Calculated properties

r2SCAN predicts that YMg2O3 (Immm, #71) has a formation energy per atom of -2.8 eV/atom.
r2SCAN gives lead zinc niobate (Pb3ZnNb2O9) (Cm, #8) a formation energy per atom of -2.1 eV/atom.